First-principles data

MgLaNi2Ge2 in P-3m1, trigonal by PET-OMat-S (machine-learned potential) -> GH 47.66 GPa, Young's modulus (Voigt–Reuss–Hill average) 121.8 GPa, elastic stiffness coefficient c11 175.9 GPa, elastic stiffness coefficient c12 64.02 GPa, elastic stiffness coefficient c13 50.83 GPa, elastic stiffness coefficient c33 146.2 GPa
Y3Ag2Al in P4/mmm, tetragonal by PBEsol (remark: without LO-TO splitting) -> highest Γ-point phonon frequency 235 cm-1